NbPt2S4Se2 (space group C2/m), at 1.5 GPa
functional: r2SCAN+D3(BJ)
lattice constant a: 18.07 Å
lattice constant b: 3.552 Å
lattice constant c: 5.493 Å
density: 7.249 g/cm³
mean distance to the nearest neighbour: 2.426 Å
shortest distance from Pt to its first shell of neighbours: 2.366 Å

Ni1 Se4 Y5 (space group I4/m, no. 87), under biaxial strain of +1.6% in the (001) plane
functional: DFT-r2SCAN
lattice constant a: 9.222 Å
lattice constant c: 5.762 Å
density: 5.551 g/cm³
mean distance to the nearest neighbour: 2.783 Å
shortest distance from Y to its first shell of neighbours: 2.674 Å
longest distance from Y to its first shell of neighbours: 3.082 Å